DFT results

crystal	symmetry	system	functional	remark	result
Co2AlGe2	P-3m1	(0001) surface, 14.1 Å film	DFT (PBEsol)	-	N(E) within ~0.2 eV of E$_{F}$ 0.404 states/eV per atom
MgCu$_{2}$Zn$_{4}$	R-3m	-	WC	-	N(E) within ~0.2 eV of E$_{F}$ 0.186 states/eV per atom
Ni$_{2}$TeSe$_{3}$	R-3m	two-dimensional (2D) nanosheet, layer count 1	rVV10	doubtful	N(E) within ~0.2 eV of E$_{F}$ 0.576 states/eV per atom
Ti$_{6}$Sn$_{2}$O (0001)	P-3m1	9.4 Å thick film	r2SCAN meta-GGA	-	N(E) within ~0.2 eV of E$_{F}$ 1.236 states/eV per atom
FeN$_{2}$ (010)	Pnnm	11.4 Å thick film	TM	-	N(E) within ~0.2 eV of E$_{F}$ 0.502 states/eV per atom
Zr$_{2}$Ni$_{4}$ZnAl (10-10)	P-3m1	3.5 Å thick film	HISS	-	N(E) within ~0.2 eV of E$_{F}$ 0.590 states/eV per atom
Sc$_{4}$RhCu$_{2}$Ga (10-10)	R-3m	4.0 Å thick film	DFT (PBEsol)	-	N(E) within ~0.2 eV of E$_{F}$ 1.027 states/eV per atom
MoRu$_{3}$Al$_{2}$ (110)	P4/mmm	6.3 Å thick film	HSEsol	-	N(E) within ~0.2 eV of E$_{F}$ 0.526 states/eV per atom
Ti$_{4}$InGa (110)	C2/m	11.4 Å thick film	DFT-LDA	-	N(E) within ~0.2 eV of E$_{F}$ 1.195 states/eV per atom
LaCoPdSb$_{2}$	P4/nmm	-	SCAN+rVV10	-	N(E) within ~0.2 eV of E$_{F}$ 0.419 states/eV per atom
PtAuAg$_{2}$	C2/m	-	DFT (PBEsol)	-	N(E) within ~0.2 eV of E$_{F}$ 0.383 states/eV per atom; average electron speed at the Fermi level 8.010 10⁵ m/s; shear modulus (VRH average) 44.62 GPa; Hill-averaged Young's modulus 123.2 GPa; Poisson's ratio (Hill) 0.380; aggregate compressional wave velocity V$_{P}$ 3.847 km/s
Ni2AgIn2	-	(11-20) film, about 9 Å thick, with Au for the outermost Ag	DFT (PBEsol)	doubtful	N(E) within ~0.2 eV of E$_{F}$ 0.613 states/eV per atom
FeCo$_{4}$Ni$_{7}$ (001)	P-1	18.0 Å thick film	BEEF-vdW	-	N(E) within ~0.2 eV of E$_{F}$ 1.077 states/eV per atom; spin polarisation of the electronic states near the Fermi level -72.78 %; largest local magnetic moment (spin contribution) 2.763 μ_B
Pd$_{8}$Cu	-	slab model of the (110) surface, film thickness ~12 Å, {100}-oriented with respect to the parent cubic axes	HSE06 hybrid DFT	-	N(E) within ~0.2 eV of E$_{F}$ 0.791 states/eV per atom
Ta$_{2}$NbRu (110)	Fm-3m	13.5 Å thick film	DFT-LDA	-	N(E) within ~0.2 eV of E$_{F}$ 0.808 states/eV per atom
Mg3PtPd2Ga3	P-62m	(10-10) surface, 18.0 Å film	TM	-	N(E) within ~0.2 eV of E$_{F}$ 0.378 states/eV per atom
ZrIrPdAl (110)	F-43m	4.5 Å thick film	r2SCAN meta-GGA	-	N(E) within ~0.2 eV of E$_{F}$ 0.695 states/eV per atom
TiPtAu (110)	I4mm	7.1 Å thick film	TASK	-	N(E) within ~0.2 eV of E$_{F}$ 0.609 states/eV per atom
CuGe$_{2}$As$_{3}$ (010)	Imm2	11.8 Å thick film	HISS+SOC	-	N(E) within ~0.2 eV of E$_{F}$ 0.119 states/eV per atom
HfAgCuIn (110)	F-43m	6.9 Å thick film	r2SCAN meta-GGA	-	N(E) within ~0.2 eV of E$_{F}$ 0.669 states/eV per atom
TiRhCu$_{2}$ (100)	I4/mmm	7.1 Å thick film	HSE06 hybrid DFT	-	N(E) within ~0.2 eV of E$_{F}$ 0.374 states/eV per atom
SrLaGa$_{2}$ (010)	P2$_{1}$/m	4.3 Å thick film	r2SCAN+SOC	doubtful	N(E) within ~0.2 eV of E$_{F}$ 0.654 states/eV per atom
YZrGe (100)	P4/nmm	12.4 Å thick film	HSE06 hybrid DFT	-	N(E) within ~0.2 eV of E$_{F}$ 0.674 states/eV per atom
Sc$_{2}$O (100)	I4$_{1}$/amd	10.9 Å thick film	HSE12s	-	N(E) within ~0.2 eV of E$_{F}$ 0.500 states/eV per atom